First-principles data

PBEsol gives N at a vacancy of Pt near Pt on Si's site in PtSi (Pnma) (remark: the crystal distorts easily, so it may depend on the cell; may depend on the cell's size) a distance from the N defect atom to the nearest Pt site of the perfect lattice of 1.27 Å.